{"formula": "V3TaB4", "sg": "Cm", "xc": "PET-MAD-S 1.6 (machine-learned potential)", "shear modulus (Hill average) [GPa]": 215.4, "Young's modulus (Hill average) [GPa]": 501.3, "highest zone-centre vibration of the computed cell [cm⁻¹]": 757.5, "energy of mixing from TaB and VB in the Cmcm structure [meV/atom]": 34.99, "Poisson's ratio (Hill average)": 0.164, "longitudinal speed of sound in a polycrystal [km/s]": 8.119}
{"formula": "In3Ga3PAs5", "sg": "Cm", "xc": "PET-OMAD-S (machine-learned potential)", "shear modulus (Hill average) [GPa]": 30.22, "Young's modulus (Hill average) [GPa]": 77.48, "Poisson's ratio (Hill average)": 0.282, "Vickers hardness (empirical estimate) [GPa]": 4.564}
{"formula": "ordered In0.75Ga0.25SeTe", "sg": "P1", "xc": "PET-MAD-S 1.6+D3(BJ) (machine-learned potential)", "shear modulus (Hill average) [GPa]": 13.96, "Young's modulus (Hill average) [GPa]": 36.42, "highest zone-centre vibration of the computed cell [cm⁻¹]": 224.3, "Poisson's ratio (Hill average)": 0.305, "longitudinal speed of sound in a polycrystal [km/s]": 2.928, "transverse speed of sound in a polycrystal [km/s]": 1.552}
{"formula": "AlAg4Au5", "sg": "P4/mmm", "xc": "PET-MAD-S 1.6 (machine-learned potential)", "shear modulus (Hill average) [GPa]": 24.99, "Young's modulus (Hill average) [GPa]": 69.45, "elastic constant C11 [GPa]": 125.0, "elastic constant C12 [GPa]": 89.49, "elastic constant C13 [GPa]": 97.84, "elastic constant C33 [GPa]": 124.7}